DFT results

Compound	Space group	Case	experimental value	Method	Result
AlF$_{3}$	Fd-3m	temperature: 300	AlF3 (phase not stated): thermal conductivity = 0.31 W/(m K) (cross-plane, 0.194-0.544 um film on sapphire)	Boltzmann equation in r2SCAN	lattice thermal conductivity (κ$_{xx}$ + κ$_{yy}$ + κ$_{zz}$)/3 at room temperature (r2SCAN, BTE) 13.97 W/(m K); lattice thermal conductivity along the least conductive direction at room temperature (r2SCAN) 14.0 W/(m K); max/min LTC anisotropy at room temperature (DFT-r2SCAN + BTE) 1.00; mean ratio of phonon line width to phonon frequency at room temperature (DFT-BTE, r2SCAN) 1.00 %; fractional contribution of intermode tunnelling to κ$_{ph}$ at room temperature from the phonon Boltzmann equation in r2SCAN 5.43 %
MgCdSb$_{4}$	F222	temperature: 300	-	Boltzmann equation in r2SCAN+rVV10	lattice thermal conductivity (κ$_{xx}$ + κ$_{yy}$ + κ$_{zz}$)/3 at room temperature (r2SCAN, BTE) 1.78 W/(m K); worst-direction phonon thermal conductivity k$_{ph}$ at room temperature (Boltzmann transport, r2SCAN) 1.52 W/(m K); max/min LTC anisotropy at room temperature (DFT-r2SCAN + BTE) 1.46; mean ratio of phonon line width to phonon frequency at room temperature (DFT-BTE, r2SCAN) 1.58 %; fractional contribution of intermode tunnelling to κ$_{ph}$ at room temperature from the phonon Boltzmann equation in r2SCAN 6.22 %